Simulation summary

When Tc on Ga's site in zinc-blende GaP (F-43m) (in its lowest form at each charge) is calculated with hybrid DFT (HSE06) (remark: not checked against measurements), the transition level above valence band (+1/0) is 0.25 eV, the pressure coefficient of the transition level's height above the valence band (+1/0) is -15 meV/GPa and the pressure coefficient of the transition level's depth below the conduction band (+1/0) is -5 meV/GPa.

When an O atom (bonded to 2 In and 2 Zn at 1.95 to 2.21 Å) in a-In-Zn-O (cation ratio In:Zn = 1:2) (pristine, quenched model 3) is calculated with LAK on r2SCAN geometries (remark: such values missed their lab check; a learned potential made the glass), the quadrupole coupling C_Q of ¹⁷O is -1.38 MHz.